Calculated properties

crystal; symmetry; system; method; remark; substitution energy E_sub [eV]
trigonal BiSb5Te9; P3m1, no. 156; Cd(Bi) defect, on 1 of 4 sublattice sites; SCAN+rVV10; doubtful: it includes the strain energy of another functional's geometry; 0.0
D019 Ti3In; P6_3/mmc, no. 194; W(Ti) defect, on 1 of 18 sublattice sites; optB88-vdW; doubtful: it includes the strain energy of another functional's geometry; 0.6
CuMn2Sn2; P2/c; Bi substituting for Sn (6-fold site), 1 in 12; PET-OMat-S (machine-learned potential); -; 0.8
monoclinic BaV3O8; P2_1/m, no. 11; S(O) defect (site 3 of 6), on 1 of 32 sublattice sites; DFT (LDA); doubtful: it includes the strain energy of another functional's geometry; 4.3
monoclinic WMo2Ge3Si3; Cm, no. 8; Nb(Mo) defect (next to 6 Ge and 4 Si), on 1 of 6 sublattice sites; hybrid DFT (HSE06); -; -0.1
tetragonal AuAg2SiSe4; I-42m, no. 121; Al(Si) defect, on 1 of 4 sublattice sites; DFT (r2SCAN); -; -0.7
alpha-As2Te3; C2/m; Y substituting for Te (site 3 of 3), 1 in 18; PET-MAD-S 1.6+D3(BJ) (machine-learned potential); -; -2.5
wolframite indium orthoniobate; -; Re(Nb) defect, on 1 of 4 sublattice sites; DFT (r2SCAN); -; 5.1
monoclinic Pb4SSe2Te; P2/m, no. 10; I(Te) defect, on 1 of 4 sublattice sites; BEEF-vdW; doubtful: it includes the strain energy of another functional's geometry; 0.1
hexagonal Mn3Fe2Ge3; P6_3/mcm, no. 193; Mo(Fe) defect, on 1 of 8 sublattice sites; DFT (r2SCAN); -; 0.0
tetragonal SrIn6Ga2; P4/mmm, no. 123; Pb(Ga) defect, on 1 of 8 sublattice sites; r2SCAN-L; doubtful: it includes the strain energy of another functional's geometry; 0.4
cubic TaNb; Fd-3m, no. 227; Hf(Nb) defect, on 1 of 16 sublattice sites; hybrid DFT (HSE06); -; 0.4
hcp cobalt metal; P6_3/mmc, no. 194; Ir(Co) defect, on 1 of 36 sublattice sites; DFT (PBEsol); -; 0.2
trigonal NbSn4S6Se4; P3m1, no. 156; Bi(Se) defect (site 3 of 4), on 1 of 12 sublattice sites; r2SCAN+D3(BJ); doubtful: the cells may differ in a second way, such as a distortion that only some of them made, so their differences needn't come from the stated change; 1.6
Ga2PAs; P1; Sn substituting for Ga (site 3 of 4), under +2% of biaxial strain in the (010) plane ({110} on the underlying cubic axes), 1 in 16; PBEsol+D3; doubtful: it includes the strain energy of another functional's geometry; 1.3
LiSr3IrO6; R-3c; Ru substituting for Ir, 1 in 4; DFT (r2SCAN); doubtful; -1.2
monoclinic In3Al2PSb4; Cm, no. 8; Ga(In) defect (site 2 of 3), on 1 of 9 sublattice sites; DFT (PBEsol); -; -0.1
AuCu; R-3m; Cd substituting for Au, 1 in 16; optPBE-vdW; doubtful: it includes the strain energy of another functional's geometry; 0.0
orthorhombic NbMo11Al4; Amm2, no. 38; Ga(Al) defect (next to 11 Mo and 1 Nb), on 1 of 8 sublattice sites; DFT (PBEsol); -; 0.1
NiAs-type CoSb; P63/mmc; Bi substituting for Sb, 1 in 16; PET-MAD-S 1.6 (machine-learned potential); -; 0.8
trigonal SnPt2S4Se2; P3m1, no. 156; Sb(Sn) defect, on 1 of 4 sublattice sites; r2SCAN+rVV10; doubtful: it includes the strain energy of another functional's geometry; 1.1
CaRhN; P4/mmm; C substituting for N, 1 in 8; r2SCAN+rVV10; -; 1.8
trigonal K4Zr5O12; P-3m1, no. 164; Cs(K) defect (site 2 of 2), on 1 of 8 sublattice sites; PET-OMat-S (machine-learned potential); -; 0.8
orthorhombic YSc4O; Cmcm, no. 63; Ta(Y) defect, on 1 of 4 sublattice sites; DFT (PBEsol); doubtful: it relaxed to a cell whose proportions differ from the given one's by over 8%; 0.3